1. α-cristobalite SiO2(101) surface with 4.9 single silanol groups per nm², band of the bend of OH bonded to Si (mixed with the Si-O stretch of OH bonded to Si; motion of the slab's own bonds; 4 modes per cell) at the reacting site before the step O-H* + SiMe2(NMe2)2 → O-SiMe2(NMe2)* + HNMe2, simulation cell of 1.6 nm²: r2SCAN+rVV10 (remark: such values missed their lab check in r2SCAN+rVV10) intensity-weighted band center in the harmonic approximation 959 cm-1, harmonic band position after H → D exchange 733 cm-1
2. Si(001)-2x1 with a chemisorbed Cl layer, band of the symmetric Si-Cl stretch of Cl bonded to Si (mixed with the motion of the slab's own bonds; Si-Si stretch of Si bonded to three Cl and Si; one mode per cell) at the reacting site after the step SiCl2(g) + Cl* → SiCl3* (at a surface Si atom), simulation cell of 2.4 nm²: r2SCAN+rVV10 (remark: the product may have lower forms; less sure, as it couples to atoms that were held) harmonic wavenumber 397 cm-1